Simulation summary

(210) orthorhombic Ge4Te3S surface [No. 31] by r²SCAN → surface energy σ 0.18 J/m^2
Mg4ThTi5O16 [Cm], (10-1) surface by r²SCAN → surface energy σ 0.83 J/m^2
(30-31) hexagonal SnGaTi6 surface [No. 187] by GGA-PBEsol → surface energy σ 1.96 J/m^2
ScRuSi [P-62m], (11-21) surface by r²SCAN → surface energy σ 2.06 J/m^2
(130) orthorhombic Ti3AsN surface [No. 63] by r²SCAN → surface energy σ 1.37 J/m^2
(1-11) triclinic V7AuCu16Cs8Se32 surface [No. 1] by r²SCAN+rVV10 → surface energy σ 0.22 J/m^2
NbTe3 [P21/m], (100) surface by rev-vdW-DF2 (remark: perhaps lowered by a distortion) → surface energy σ 0.15 J/m^2
(11-1) triclinic Bi15O24B surface [No. 1] by r²SCAN → surface energy σ 0.18 J/m^2
(1-10) triclinic CuAg2AsO4 surface [No. 1] by r²SCAN → surface energy σ 0.48 J/m^2
(130) monoclinic CaGe4O9 surface [No. 5] by r²SCAN → surface energy σ 1.20 J/m^2
(331) cubic Zn8Se7S surface [No. 216] by r²SCAN → surface energy σ 0.58 J/m^2
(20-1) monoclinic Ga3ZnCa2 surface [No. 8] by r²SCAN → surface energy σ 0.72 J/m^2
(011) orthorhombic Co11TiSm surface [No. 44] by r²SCAN → surface energy σ 2.11 J/m^2
(221) tetragonal NiTa4B surface [No. 124], spin polarization neglected by r²SCAN (remark: perhaps lowered by a distortion) → surface energy σ 3.13 J/m^2
KAg2SbS4 [I-42m], (301) surface by r²SCAN → surface energy σ 0.25 J/m^2
(100) cubic Nb4Ge2C surface [No. 227] by r²SCAN → surface energy σ 2.17 J/m^2